r²SCAN predicts that an O atom (bonded to 1 In, 2 Ga and 1 Zn; 3.90 Å from the defect) at interstitial H (charge +1; as a hydroxyl; nearest metals Zn at 2.5 Å, In at 2.6 Å, Zn at 2.6 Å, In at 2.8 Å and In at 3.0 Å) in InGaZnO4 in a low-density amorphous state at 4.75 g/cm³ (remark: such values missed their lab check; a learned potential made the glass) has a ¹⁷O C_Q of -3.40 MHz and an asymmetry parameter η of the electric field gradient tensor of 0.77.